First-principles data

Si vacancy near the interface of SiO2 on 4H-SiC(11-20), 5.3 Å into the 4H-SiC from interface 2, at a site bonded to 4 C
functional: TASK
remark: one site in one model; the same calculation in HSE06 missed its lab check
ε(-1/-2) − E_VBM, 4H-SiC: 1.93 eV
ε(-2/-3) − E_VBM, 4H-SiC: 2.51 eV